Calculated properties

| Crystal | Space group | Theory | Magnetic moment per atom [μB per atom] |
|---|---|---|---|
| Li2In3Sn3 | P-3m1 | r²SCAN | 0.00 |